{"formula": "reaction Ni(CH2CHCH2)2(g) + 4 SiH3N(CH3)2(g) → NiSi2(s) + 2 SiH3CH2CHCH2(g) + 4 HN(CH3)2(g) + H2(g)", "xc": "RPBE//rev-vdW-DF2", "remark": "this method missed its lab check, putting depositions too far uphill", "reaction energy from total electronic energies [eV]": -1.73, "free energy of reaction, ΔG_r, at 200 °C and a partial pressure of 1 bar for each gas [eV]": -2.72, "free energy of reaction, ΔG_r, at 300 °C and a partial pressure of 1 bar for each gas [eV]": -2.98, "free energy of reaction, ΔG_r, at 400 °C and a partial pressure of 1 bar for each gas [eV]": -3.24}
{"formula": "reaction Al(CH3CH(CH2)CH3)3(g) + 1/3 [CuI]3(g) → Cu(s) + Al(CH3CH(CH2)CH3)2I(g) + CH3C(CH2)CH3(g) + 1/2 H2(g)", "xc": "RPBE//rev-vdW-DF2", "remark": "this method missed its lab check, putting depositions too far uphill", "reaction energy from total electronic energies [eV]": -0.28, "free energy of reaction, ΔG_r, at 200 °C and a partial pressure of 1 bar for each gas [eV]": -1.23, "free energy of reaction, ΔG_r, at 300 °C and a partial pressure of 1 bar for each gas [eV]": -1.40, "free energy of reaction, ΔG_r, at 400 °C and a partial pressure of 1 bar for each gas [eV]": -1.57}
{"formula": "the reaction 2 Ni(CH2CHCH2)Cp(g) + 31 Al(CH3)2Cl(g) → Ni2Al3(s) + 25/2 AlCp(g) + 31/2 Al(CH3)Cl2(g) + 97/2 H2(g)", "xc": "r²SCAN+rVV10//rev-vdW-DF2", "remark": "this method missed its lab check, putting depositions too far uphill", "reaction energy from total electronic energies [eV]": 40.88, "free energy of reaction, ΔG_r, at 200 °C and a partial pressure of 1 bar for each gas [eV]": 14.65, "free energy of reaction, ΔG_r, at 300 °C and a partial pressure of 1 bar for each gas [eV]": 10.81, "free energy of reaction, ΔG_r, at 400 °C and a partial pressure of 1 bar for each gas [eV]": 6.88}
{"formula": "Hf3N4 deposition via 3 HfF4(g) + 6 (CH3)2NNH2(g) → Hf3N4(s) + 6 CH3NCH2(g) + 2 NH3(g) + 12 HF(g)", "xc": "rev-vdW-DF2", "remark": "this method missed its lab check, putting depositions too far uphill", "reaction energy from total electronic energies [eV]": 8.83, "free energy of reaction, ΔG_r, at 200 °C and a partial pressure of 1 bar for each gas [eV]": 0.63, "free energy of reaction, ΔG_r, at 300 °C and a partial pressure of 1 bar for each gas [eV]": -0.87, "free energy of reaction, ΔG_r, at 400 °C and a partial pressure of 1 bar for each gas [eV]": -2.38}
{"formula": "reaction CoH(PF3)4(g) + 2 SiH3CH3(g) → CoSi2(s) + 4 PF3(g) + 5/2 H2(g) + 2 CH4(g)", "xc": "rev-vdW-DF2", "remark": "this method missed its lab check, putting depositions too far uphill", "reaction energy from total electronic energies [eV]": -0.19, "free energy of reaction, ΔG_r, at 200 °C and a partial pressure of 1 bar for each gas [eV]": -3.94, "free energy of reaction, ΔG_r, at 300 °C and a partial pressure of 1 bar for each gas [eV]": -4.66, "free energy of reaction, ΔG_r, at 400 °C and a partial pressure of 1 bar for each gas [eV]": -5.38}
{"formula": "the reaction Zr(CH3)2Cp2(g) + 2 SiH4(g) → ZrSi2(s) + CpH(g) + 7/2 C2H4(g) + 2 H2(g)", "xc": "RPBE//rev-vdW-DF2", "remark": "this method missed its lab check, putting depositions too far uphill", "reaction energy from total electronic energies [eV]": 0.49, "free energy of reaction, ΔG_r, at 200 °C and a partial pressure of 1 bar for each gas [eV]": -1.73, "free energy of reaction, ΔG_r, at 300 °C and a partial pressure of 1 bar for each gas [eV]": -2.21, "free energy of reaction, ΔG_r, at 400 °C and a partial pressure of 1 bar for each gas [eV]": -2.69}
{"formula": "reaction TiCl4(g) + 12 SiH2I2(g) → TiSi2(s) + 6 SiI4(g) + 4 SiH3Cl(g) + 6 H2(g), per TiCl4 consumed", "xc": "r²SCAN+rVV10//rev-vdW-DF2", "remark": "this method missed its lab check, putting depositions too far uphill", "reaction energy from total electronic energies [eV]": 0.17, "free energy of reaction, ΔG_r, at 200 °C and a partial pressure of 1 bar for each gas [eV]": -0.52, "free energy of reaction, ΔG_r, at 300 °C and a partial pressure of 1 bar for each gas [eV]": -0.64, "free energy of reaction, ΔG_r, at 400 °C and a partial pressure of 1 bar for each gas [eV]": -0.76}
{"formula": "the reaction MoF6(g) + 3/2 Si2H6(g) → Mo(s) + 3 SiF2(g) + 9/2 H2(g)", "xc": "RPBE//rev-vdW-DF2", "remark": "this method missed its lab check, putting depositions too far uphill", "reaction energy from total electronic energies [eV]": -1.70, "free energy of reaction, ΔG_r, at 200 °C and a partial pressure of 1 bar for each gas [eV]": -5.18, "free energy of reaction, ΔG_r, at 300 °C and a partial pressure of 1 bar for each gas [eV]": -5.84, "free energy of reaction, ΔG_r, at 400 °C and a partial pressure of 1 bar for each gas [eV]": -6.50}